Simulation summary

[ωB97X-D3(BJ)] exit-channel complex of the gas-phase TaI5 + GeH4 → TaHI4 + GeH3I ligand exchange, singlet state: Ge–I distance (bond formed in the reaction) = 2.51 angstrom, MBO(Ge–I) for the bond formed during the reaction = 0.93
[LAK ΔSCF on r2SCAN geometries] a-In-Zn-O (cation ratio In:Zn = 5:1), In atom (neighbours O at 2.15, 2.23, 2.33, 2.34, 2.51 and 2.56 Å; H at 1.73 Å; nearest metal Zn at 3.29 Å; 1.73 Å from the defect) at an O vacancy with one H 2.8 Å away (charge -1; as H on metal; the missing O was bonded to 3 In; the metals nearest to the vacant site are In at 1.5 Å, In at 1.9 Å, In at 2.3 Å, In at 2.8 Å and In at 3.4 Å) (remark: not checked against measurements; a learned potential made the glass; metals trap two of the electrons, and in HSE06 such forms are almost never as stable as charge +1; without the cell's charged background, about 0.2 eV higher per unit of positive charge): In 3d chemical shift in binding energy, referenced to the average of all In sites in the defect-free film = -0.03 eV
[HSE] 4H-silicon carbide (P63mc), complex formed by a Cl dopant on a C site and a Si monovacancy, C_h–Si_k site pair, total magnetization 1 μ_B (q = 0) and 0 μ_B (q = -1) (remark: such energies were too low in their lab check): vertical optical emission energy, conduction band to defect, charge 0 before capture = 0.83 eV, vertical photoionization energy for electron emission from charge state -1 = 1.58 eV, E_em for hole capture at q = -1 (vertical, if radiative) = 1.56 eV, vertical optical ionization energy, hole to the valence band, initial charge state 0 = 2.31 eV
[optB88-vdW on rev-vdW-DF2 geometries] bare Mo(110), ordered monolayer of C6H6O (R-OH → RO* + ½ H2, R = phenyl), 4.09 molecules per nm², 2 per cell (remark: this kind of calculation missed its lab check; such changes were mostly too negative; noisy by about 0.05 eV; a ring has leant over, and binds through its carbons): work function shift relative to the uncoated surface = -1.12 eV
[PBEsol on HSE06 geometries] c-indium oxide, complex formed by an Al dopant on an In site and a Mo dopant on an In site, charge +1, spin 1, on the In site with 6 O at a mean 2.18 Å and the In site with 6 O at a mean 2.19 Å, about C1 symmetry, nucleus: O with 1 Mo at 2.01 Å, 1 Al at 2.15 Å and 2 In at 2.25 to 2.28 Å, 2.01 Å from the atom with the most spin (remark: not a gapped ground state in this method; the sign means little, as η is near 1): e²qQ/h for ¹⁷O = -2.65 MHz
[GGA-PBEsol] NH2/NH-terminated β-Si3N4(0001) (6.0 NH2 nm⁻², 6.0 NH nm⁻²), band of the O-C stretch of CH3 bonded to O (2 modes per cell) at the reacting site after the step N-H* + Si(nPr)(OMe)3 → N-Si(nPr)(OMe)2* + MeOH, 1.5 nm² surface cell (remark: not checked against measurements; the product may have lower forms): surface-normal component of the infrared intensity per cell = 57 km/mol
[r²SCAN] a-Ga-Zn-O (cation ratio Ga:Zn = 1:2), Zn atom (bonded to 3 O and 1 H; to 4 O without the defect; 1.97 Å from the defect) at an O vacancy holding one H (charge +1; as H on metal; the missing O was bonded to 1 Ga and 3 Zn; nearest metals Ga at 1.9 Å, Zn at 2.0 Å, Zn at 2.5 Å, Zn at 2.6 Å and Zn at 3.5 Å) (remark: not checked against measurements; a learned potential made the glass; without the cell's charged background, about 0.2 eV higher per unit of positive charge; with the core hole its sign may differ): Zn 1s binding energy shift in the initial-state approximation, relative to the Zn mean in the pristine film = 0.61 eV, Zn 1s binding energy shift without final-state effects, relative to the same atom in the absence of the defect = 0.75 eV
[G0W0@ωB97X-D3(BJ)//ωB97X-D3(BJ)] gaseous HfCp(OMe)2, name: (cyclopentadienyl)dimethoxohafnium (remark: not checked against measurements): negative of the energy of occupied level 7 relative to vacuum, counted from the highest, degenerate levels grouped = 13.2 eV, negative of the energy of occupied level 8 relative to vacuum, counted from the highest, degenerate levels grouped = 13.4 eV, negative of the energy of occupied level 9 relative to vacuum, counted from the highest, degenerate levels grouped = 13.8 eV, negative of the energy of occupied level 10 relative to vacuum, counted from the highest, degenerate levels grouped = 15.0 eV, negative of the energy of occupied level 11 relative to vacuum, counted from the highest, degenerate levels grouped = 15.1 eV, negative of the energy of occupied level 12 relative to vacuum, counted from the highest, degenerate levels grouped = 15.3 eV
[r²SCAN] HfO2 (Pca21), C on O's site, charge -2, at a 4-fold site of O, C1 symmetry, local vibrational mode: the only one: mode kinetic energy fraction on the defect C = 0.82
[HSE] HZO (Pc), complex formed by a Sc dopant on a Hf site and an O monovacancy, polar orthorhombic phase, Hf and Zr in alternate (001) planes, charge +2, spin 1/2, on the O site with 2 Hf and 1 Zr at a mean 2.11 Å, about C1 symmetry, nucleus: Hf with 7 O at 2.06 to 2.26 Å, 3.16 Å from the atom with the most spin: Voronoi spin population of the atom = -0.004 electrons, d-projected spin magnetization within the atom's PAW sphere = -0.004 electrons
[transition-state theory with Eckart tunneling on ωB97M-V//ωB97X-D3(BJ)] gas-phase oxidative addition Cu(hfac) + N2H4 → Cu(hfac)(NH2)2, hfac: hexafluoroacetylacetonate (remark: this method missed its lab check on rates; spin-contaminated; may be far slower at low pressure; the pair may be trapped as a complex): decadic logarithm of the fraction of reactive collisions in the infinite-pressure limit at 100 °C = -10.2, decadic logarithm of the fraction of reactive collisions in the infinite-pressure limit at 200 °C = -9.2, decadic logarithm of the fraction of reactive collisions in the infinite-pressure limit at 300 °C = -8.5, decadic logarithm of the fraction of reactive collisions in the infinite-pressure limit at 400 °C = -8.0
[r2SCAN+rVV10] bulk ScF3 (Pm-3m), etch reaction ScF3(s) + NMe3(g) → ScF3(NMe3)(g): ΔE_rxn per atom removed (overall reaction) = 2.04 eV
[PBEsol ΔSCF on HSE06 geometries] amorphous Al2O3 film on amorphous In3GaZn2O8, Al atom (bonded to 4 O at 1.72 to 1.87 Å; 2.0 Å from the defect's centre; 0.8 Å into the amorphous Al2O3 from the interface) at an O vacancy (charge +2; 0.6 Å into the amorphous In3GaZn2O8 from the interface) in a stack (remark: atoms' shifts narrowly missed their lab check; one small model of the interface; includes a wider rearrangement of the stack; atoms move off their sites; the frozen core made Al's shifts 12% off in test molecules): ΔBE(Al 2p) vs. the interior mean of defect-free amorphous Al2O3 = 1.01 eV, Al 2p binding energy shift due to initial-state effects, relative to the line averaged over the interior of the amorphous Al2O3 before the defect is introduced = 1.06 eV, core-hole relaxation contribution to the Al 2p chemical shift vs. the defect-free a-Al2O3 interior average = -0.05 eV
[ωB97X-D3(BJ)] activated complex in the gas-phase protolytic reaction between WO2Cl2 and CH3SH that yields WO2(CH3S)Cl and HCl, reaction path with 2S+1 = 1: length of the forming H–Cl bond = 1.42 angstrom, Mayer bond order (MBO) of the H–Cl bond being formed = 0.64
[r2SCAN on HSE06 geometries] rutile titanium dioxide (P42/mnm), Ir dopant on a Ti site, charge +2, spin 3/2, about D2h symmetry, nucleus: Ti with 6 O at 1.93 to 2.06 Å, 3.63 Å from the atom with the most spin, mean of 4 alike: Voronoi spin population of the atom = 0.003 electrons
[HSE06 on r2SCAN+rVV10 geometries] In/Y co-doped rocksalt AlN with 12.5% In and 12.5% Y on the cation sites, fully relaxed, single Al36In6Y6N48 SQS (remark: the same calculation in r2SCAN+rVV10 missed its lab check): relative energy with respect to the wurtzite phase = 412.3 meV per formula unit